Task: estimate the DFT (r2SCAN) result for SrPtAs2O8 [C2/m, monoclinic] (remark: without LO-TO splitting).
Answer: highest zone-center phonon frequency 926 cm-1